Computed values

Compound & Symmetry & System & Method & Remark & Result \\
\hline
NbIrCo2 & P4/mmm & +1.6% biaxial strain in the (110) plane & hybrid DFT (HSE06) & - & wavenumber of the lowest-lying optical phonon at the Brillouin zone centre (negative if imaginary) 146.3 1/cm \\
AgRb2Br3Cl & Amm2, No. 38 & - & MACE-MPA-0 (machine-learned potential) & - & wavenumber of the lowest-lying optical phonon at the Brillouin zone centre (negative if imaginary) 44.19 1/cm \\
GePb2Si2C4Sn & P1, No. 1 & -0.5% uniaxial strain along [001] & PET-MAD-S 1.6 (machine-learned potential) & - & wavenumber of the lowest-lying optical phonon at the Brillouin zone centre (negative if imaginary) 85.36 1/cm \\
AgAuY2 & Amm2, No. 38 & - & DFT (r2SCAN) & - & wavenumber of the lowest-lying optical phonon at the Brillouin zone centre (negative if imaginary) 79.13 1/cm \\
BeSiAs2 & Pna21, No. 33 & - & HISS & - & wavenumber of the lowest-lying optical phonon at the Brillouin zone centre (negative if imaginary) 94.83 1/cm \\
ordered Sn0.25Ge0.125Si0.625 & R3m, No. 160 & - & DFT-PBEsol & - & wavenumber of the lowest-lying optical phonon at the Brillouin zone centre (negative if imaginary) 42.61 1/cm \\
CaAg4P2 & Cmmm & -0.8% biaxial strain in the (001) plane & DFT (r2SCAN) & - & wavenumber of the lowest-lying optical phonon at the Brillouin zone centre (negative if imaginary) 74.50 1/cm \\
La2Ca3 & R-3m, No. 166 & at 4 GPa & DFT-PBEsol & - & wavenumber of the lowest-lying optical phonon at the Brillouin zone centre (negative if imaginary) 31.25 1/cm \\
Zr2N2Se & P-3m1, No. 164 & - & DFT (r2SCAN) & - & wavenumber of the lowest-lying optical phonon at the Brillouin zone centre (negative if imaginary) 126.7 1/cm; average κ_L at 300 K 16.37 W/m-K; κ_L (⊥ c, 300 K) 18.98 W/m-K; lattice contribution to the c-axis thermal conductivity at 300 K 11.15 W/m-K; Tr(κ_L)/3 at 300 K with zero isotopic mass variance 17.72 W/m-K \\
TlKS & P3m1, No. 156 & - & N12 & - & wavenumber of the lowest-lying optical phonon at the Brillouin zone centre (negative if imaginary) 78.13 1/cm; average ε_∞ 5.268; static refractive index n(0) averaged over directions 2.295; birefringence (n_e − n_o) -0.253 \\
Mn2SrSb2 & P-3m1, No. 164 & - & SevenNet-l3i5 (machine-learned potential) & not the ground state & wavenumber of the lowest-lying optical phonon at the Brillouin zone centre (negative if imaginary) 49.99 1/cm \\
Hf2PtSe6 & R-3 & on the lattice of Hf2ZrSe6 & r2SCAN+D3(BJ) & - & wavenumber of the lowest-lying optical phonon at the Brillouin zone centre (negative if imaginary) 48.16 1/cm \\
ZrHfS3Te & P3m1, No. 156 & -0.75% biaxial strain in the (0001) plane & rVV10 & - & wavenumber of the lowest-lying optical phonon at the Brillouin zone centre (negative if imaginary) 25.35 1/cm \\
Al2Ru & I4/mmm, No. 139 & -0.75% uniaxial strain along [110] & DFT-PBEsol & - & wavenumber of the lowest-lying optical phonon at the Brillouin zone centre (negative if imaginary) 252.6 1/cm \\
MnP-type PtGe & - & -3% biaxial strain in the (001) plane & DFT (r2SCAN) & - & wavenumber of the lowest-lying optical phonon at the Brillouin zone centre (negative if imaginary) 55.21 1/cm \\
Be2Zn3CdSe2Te4 & C2 & +2% uniaxial strain along [100], other dimensions held & PET-OMat-S (machine-learned potential) & - & wavenumber of the lowest-lying optical phonon at the Brillouin zone centre (negative if imaginary) 40.14 1/cm \\